Calculated properties

rev-vdW-DF2//r2SCAN+rVV10 gives the etch step (*O)3Si(OH) + HF(g) + HF(g) → (*O)2SiF(OH) + *OH + HF(g) (HF breaking the Si-O back bond, with a second HF as the proton's relay) on α-cristobalite SiO2(101) with 4.9 single Si-OH groups per nm² (1.63 nm² cell) (remark: r2SCAN+rVV10 missed its lab check on barriers) a barrier height measured from the adsorbed state of 1.38 eV, an energy of the TS referenced to the separated reactants of 0.14 eV and an energy barrier of the back reaction from the adsorbed products of 0.57 eV.

HSE06-D3(BJ)//r2SCAN+rVV10 with a ωB97M-V cluster correction gives the reaction SiCl4(g) → SiCl3* + Cl* (dissociative adsorption) at the two atoms of the upper terrace's last dimer (bare Si and bare Si) on stepped silicon (001)-(2×1) surface, rebonded SB edge structure, all other surface sites capped by H (4.73 nm² cell) (remark: r2SCAN+rVV10 missed its lab check on barriers; a barrierless path may exist) a ΔE‡ (from the adsorbed state) of 0.53 eV, an apparent barrier referenced to separated reactants of 0.01 eV, an activation energy of the reverse reaction of 2.65 eV and an energetic span δE, max(E_j − E_i) with state j after state i of 0.53 eV.